{"compound": "Y2Pt6P", "space_group": "C2/m", "system": "neutral Pt interstitial, 36-atom cell, from the pure elements", "method": "PET-OMAD-S (machine-learned potential)", "defect formation energy [eV]": 2.43}
{"compound": "HfZrZn2", "space_group": "P4/mmm, No. 123", "system": "neutral C in an interstitial position, 32-atom supercell, elemental reference states", "method": "r²SCAN+SOC", "defect formation energy [eV]": 0.09}
{"compound": "MgCd2Te3", "space_group": "P21, No. 4", "system": "neutral missing Te atom (site 3 of 3), 24-atom supercell, elemental reference states", "method": "AM05", "remark": "doubtful: it includes the strain energy of another functional's geometry", "defect formation energy [eV]": 2.91}
{"compound": "CoNi6Sb", "space_group": "P4/mmm", "system": "neutral Ni vacancy (next to 8 Ni and 4 Sb), 32-atom cell, from the pure elements", "method": "PET-OMat-S (machine-learned potential)", "defect formation energy [eV]": 0.26}
{"compound": "ZrNbTe4", "space_group": "P-3m1, No. 164", "system": "neutral H in an interstitial position, 24-atom supercell, elemental reference states", "method": "HSE06+D3(BJ)", "remark": "doubtful: it includes the strain energy of another functional's geometry", "defect formation energy [eV]": -0.32}
{"compound": "La2Zn7Ga", "space_group": "P-4m2, No. 115", "system": "neutral missing Zn atom (site 4 of 5), 30-atom supercell, elemental reference states", "method": "r²SCAN", "defect formation energy [eV]": 1.40}
{"compound": "Ca3SbBr3", "space_group": "Pm-3m, No. 221", "system": "neutral Br-on-Sb antisite, 28-atom supercell, elemental reference states", "method": "GGA-PBEsol", "defect formation energy [eV]": 0.66}
{"compound": "In6NPAs4", "space_group": "Pm, No. 6", "system": "neutral As self-interstitial, 24-atom supercell, elemental reference states", "method": "LDA", "remark": "doubtful: it includes the strain energy of another functional's geometry", "defect formation energy [eV]": 0.84}
{"compound": "VMoMn4", "space_group": "F-43m, No. 216", "system": "neutral missing Mo atom, 24-atom supercell, elemental reference states", "method": "r²SCAN+rVV10", "remark": "doubtful: it includes the strain energy of another functional's geometry", "defect formation energy [eV]": 3.76}
{"compound": "In3Al2NP4", "space_group": "Cm, No. 8", "system": "neutral In self-interstitial, 30-atom supercell, elemental reference states", "method": "r²SCAN", "defect formation energy [eV]": 3.49}
{"compound": "KBaTa2O6", "space_group": "Fm-3m, No. 225", "system": "neutral N in an interstitial position, 30-atom supercell, elemental reference states", "method": "r²SCAN", "defect formation energy [eV]": 3.19}
{"compound": "Nb4InTe4Se4", "space_group": "F-43m, No. 216", "system": "neutral Nb-on-Se antisite, 52-atom supercell, elemental reference states", "method": "HSE06", "remark": "doubtful: it includes the strain energy of another functional's geometry", "defect formation energy [eV]": 3.17}
{"compound": "Mg2ScAu4Al", "space_group": "R-3m, No. 166", "system": "neutral missing Al atom, 32-atom supercell, elemental reference states", "method": "r²SCAN", "defect formation energy [eV]": 1.28}
{"compound": "CsCuZrSe3", "space_group": "Cmcm, No. 63", "system": "neutral missing Cs atom, 36-atom supercell, elemental reference states", "method": "AM05", "remark": "doubtful: it includes the strain energy of another functional's geometry", "defect formation energy [eV]": 2.74}
{"compound": "Mg5Y", "space_group": "R32", "system": "neutral Mg-on-Y antisite, 24-atom cell, Mg-rich", "method": "r²SCAN", "defect formation energy [eV]": 0.01}
{"compound": "In6N5As", "space_group": "P31m, No. 157", "system": "neutral As self-interstitial, 36-atom supercell, elemental reference states", "method": "PET-OMat-S (machine-learned potential)", "defect formation energy [eV]": 3.03}
{"compound": "Ti7Al", "space_group": "Fm-3m", "system": "neutral Ti vacancy (next to 2 Al and 10 Ti), 32-atom cell, Ti-rich", "method": "GGA-PBEsol", "defect formation energy [eV]": 2.12}
{"compound": "Cs2ScAgF6", "space_group": "Fm-3m, No. 225", "system": "neutral Ag-on-Sc antisite, 40-atom supercell, elemental reference states", "method": "r²SCAN", "defect formation energy [eV]": 11.32}
{"compound": "VPt6Pd", "space_group": "P4/mmm, No. 123", "system": "neutral missing Pt atom (next to 8 Pt and 4 V), 32-atom supercell, elemental reference states", "method": "r²SCAN", "defect formation energy [eV]": 1.10}
{"compound": "Ga7AlAs7Sb", "space_group": "R3m", "system": "neutral Al interstitial, 48-atom cell, from the pure elements", "method": "GGA-PBEsol", "defect formation energy [eV]": 1.82}
{"compound": "RuCo2PtAl4", "space_group": "R-3m, No. 166", "system": "neutral Al-on-Pt antisite, 32-atom supercell, elemental reference states", "method": "HSE06", "remark": "doubtful: it includes the strain energy of another functional's geometry", "defect formation energy [eV]": 2.94}
{"compound": "Sc3Pd12Sb", "space_group": "P4/mmm", "system": "neutral Sc-on-Pd antisite (site 4 of 5), 32-atom cell, from the pure elements", "method": "GGA-PBEsol", "defect formation energy [eV]": -0.17}
{"compound": "Sn5Ge5Si2", "space_group": "Cm, No. 8", "system": "neutral Si-on-Ge antisite (next to 2 Ge and 2 Sn), 36-atom supercell, elemental reference states", "method": "SevenNet-l3i5 (machine-learned potential)", "defect formation energy [eV]": 0.24}
{"compound": "PtCuAl6", "space_group": "Pmmm", "system": "neutral Al vacancy (site 2 of 3), 32-atom cell, from the pure elements", "method": "SevenNet-0 (machine-learned potential)", "defect formation energy [eV]": 0.69}
{"compound": "Sr2Mg5In3", "space_group": "P-4m2, No. 115", "system": "neutral missing Mg atom (site 4 of 4), 30-atom supercell, elemental reference states", "method": "LDA", "remark": "doubtful: it includes the strain energy of another functional's geometry", "defect formation energy [eV]": 0.73}
{"compound": "Ru6IrAg", "space_group": "P4/mmm, No. 123", "system": "neutral O in an interstitial position, 32-atom supercell, elemental reference states", "method": "optPBE-vdW", "remark": "doubtful: it includes the strain energy of another functional's geometry", "defect formation energy [eV]": 0.19}
{"compound": "Al6PAs5", "space_group": "P-4m2, No. 115", "system": "neutral missing As atom (site 1 of 3), 48-atom supercell, elemental reference states", "method": "GGA-PBEsol", "defect formation energy [eV]": 3.91}
{"compound": "Rh2PtIn", "space_group": "I4/mmm, No. 139", "system": "neutral In-on-Pt antisite, 32-atom supercell, elemental reference states", "method": "r²SCAN+SOC", "defect formation energy [eV]": -0.70}
{"compound": "CdZn2STe2", "space_group": "C222, No. 21", "system": "neutral missing Te atom, 24-atom supercell, elemental reference states", "method": "r²SCAN+D4", "defect formation energy [eV]": 2.14}
{"compound": "Mg2MnI6", "system": "neutral missing Mn atom in a sheet, 36-atom supercell, elemental reference states", "method": "SevenNet-0 (machine-learned potential)", "defect formation energy [eV]": 1.41}
{"compound": "MnFeNi6", "space_group": "P4/mmm, No. 123", "system": "neutral missing Ni atom (next to 4 Mn and 8 Ni), 32-atom supercell, elemental reference states", "method": "PET-OMat-S (machine-learned potential)", "defect formation energy [eV]": 1.79}
{"compound": "W3Mo3Al2", "space_group": "R32, No. 155", "system": "neutral missing Mo atom, 32-atom supercell, elemental reference states", "method": "GGA-PBEsol", "defect formation energy [eV]": 3.66}